Calculated properties

| Crystal | Case | Method | Remark | Zero-point energy correction to the adsorption energy before reaction [eV] | Zero-point energy correction to the reaction energy from the separated reactants to the separated products [eV] |
|---|---|---|---|---|---|
| amorphous InGaZnO4 with 6.9 OH per nm² | reaction O-InCl2* + H2O → O-InCl(OH)* + HCl (co-reactant's ligand exchange; following O-H* + InCl3 → O-InCl2* + HCl; the grafted In is bonded to three O of the surface), 1.16 nm² cell | r2SCAN+rVV10 | one patch of a glass that a learned potential made | 0.13 | -0.02 |